{"compound": "bare (-111)-oriented monoclinic HfO2 surface", "system": "ordered monolayer of the phosphonic acid C12H11O3P (R-PO(OH)2 → RPO3H* + H*, R = biphenyl-4-yl, H* on a surface anion)", "method": "r²SCAN+rVV10 on rev-vdW-DF2 geometries", "remark": "this kind of calculation missed its lab check; at one density or more, a proton has passed between the heads, so the equation gives their average form", "most favorable packing density by energy per molecule (2.29 or 4.58) [molecules/nm²]": 2.29}
{"compound": "freestanding 1T-ZrSe2 monolayer with one Bi adatom", "method": "DFT-HSE06", "remark": "such sites, shapes and spins missed their lab check", "elevation of the bismuth atom above the sheet's outer plane of atoms with charge +1 [Å]": 1.70, "Bi Bader charge, charge state +1 [e]": 0.64, "overall spin moment when the charge is 0 [μB]": 1, "d_min(Bi–Se) in charge state 0 [Å]": 2.64, "elevation of the bismuth atom above the sheet's outer plane of atoms with charge 0 [Å]": 1.84, "Bi Bader charge, charge state 0 [e]": 0.38}
{"compound": "amorphous In-Ga-O with In:Ga = 1:1", "system": "O atom (bonded to 2 In and 2 Ga; to 1 In and 2 Ga without the defect; 3.56 Å from the defect) at an O vacancy (charge +2; the missing O was bonded to 3 In and 1 Ga; nearest metals In at 2.2 Å, Ga at 2.3 Å, In at 2.5 Å, In at 2.6 Å and Ga at 3.8 Å)", "method": "LAK on r²SCAN geometries", "remark": "such values missed their lab check; a learned potential made the glass", "¹⁷O C_Q [MHz]": 2.28}
{"compound": "dissociation of adsorbed H2O into adsorbed OH and H on the Al/Rh-terminated RhAl(110) surface", "method": "r²SCAN+rVV10//rev-vdW-DF2", "remark": "not checked against measurements", "surface reaction energy ΔE, each adsorbate in its own cell [eV]": -0.76}
{"compound": "ligand loss from Mo(acac)(CH3C(O)CC(CH3)O)* to give Mo(acac)* and CH3C(O)CC(CH3)O* on Mo(110)", "system": "acac: acetylacetonate", "method": "harmonic transition-state theory on r²SCAN+rVV10//rev-vdW-DF2", "remark": "the same calculation in rev-vdW-DF2 missed its lab check on barriers; the barrier may be too low, as DFT didn't follow the whole path; the barrier may be far too high, as the path may not begin at the reactant's lowest pose; DFT didn't follow the whole path", "decadic logarithm of the forward rate coefficient in s⁻¹ at 200 °C": -5.2, "decadic logarithm of the forward rate coefficient in s⁻¹ at 300 °C": -1.9, "decadic logarithm of the forward rate coefficient in s⁻¹ at 400 °C": 0.4, "log₁₀(k_−1/s⁻¹), reverse step, per site with θ = 1 for each reacting adsorbate, T = 300 °C": 0.8}
{"compound": "isolated neutral Mg–V atom pair", "system": "lowest electronic state found, relative to the separate atoms", "method": "scalar-relativistic MP2", "remark": "not checked against measurements", "E_int at R = 2.2 Å [eV]": 0.511, "E_int at R = 2.4 Å [eV]": -0.015, "E_int at R = 2.6 Å [eV]": -0.242}
{"compound": "SiMe3(OH) adsorbed on hydroxylated α-Al2O3(0001), with 15.3 bridging OH per nm²", "system": "coverage 0.73 per nm², intact", "method": "HSE06-D3//r²SCAN+rVV10", "remark": "not checked against measurements", "adsorption energy, defined as E(adsorbate/surface) − E(surface) − E(free adsorbate) [eV]": -1.00}
{"compound": "Si-I", "system": "oxygen interstitial paired with a substitutional germanium dopant (O_i–Ge_Si), charge 0, C1 but nearly Cs symmetry", "method": "RPBE at r²SCAN's lattice", "mean bond length d_O–Si from the defect O to its 2 nearest Si atoms (64-atom host supercell, 1×1×1 k-mesh) [Å]": 1.636}
{"compound": "gaseous IrH⁺", "system": "quartet, cation of: iridium monohydride", "method": "r²SCAN-D4//ωB97X-D3(BJ)", "remark": "the doublet is spin-contaminated, so the true gap may differ much", "doublet-state electronic energy with respect to the quartet state [eV]": 0.45}
{"compound": "clean (10-10) surface of AlN", "system": "surface Al atom (bonded to 3 N, and to Cl of the adsorbate; level with the adsorbate-free surface's top heavy atom) beside reacted MoO2Cl2 (split into ClMoO2 (on Al and N) and Cl (on Al)), coverage 1.08 per nm²", "method": "PBEsol ΔSCF on r²SCAN+rVV10 geometries", "remark": "its lab check passed, but had no case like this; other products may be lower", "Al 2p3/2 relative binding energy (substrate line set to zero) [eV]": 0.68}
{"compound": "LiAg", "space_group": "I41/amd", "system": "r2SCAN structure", "method": "DFT-r2SCAN", "remark": "the lattice has imaginary phonons at 295 K in one or more functionals", "ρλ along the a axis at constant λ [×10⁻¹⁶ Ω m²]": 10.7, "ρ₀λ product along c (constant mean free path approximation) [×10⁻¹⁶ Ω m²]": 11.0, "resistivity times electron mean free path (same λ for all states, from the directional mean of the conductivity) [×10⁻¹⁶ Ω m²]": 10.8}
{"compound": "MoOCl4 on the 0.25 ML hcp-O (2×2) precovered Ru(0001) surface", "system": "coverage 0.99 per nm², reacted: split into MoOCl3 (on O and Ru) and Cl (on Ru), 1 Mo-Cl bond opened", "method": "rev-vdW-DF2", "remark": "not checked against measurements; other products may be lower", "reactive adsorption energy from the gas (negative if exothermic) [eV]": -3.76}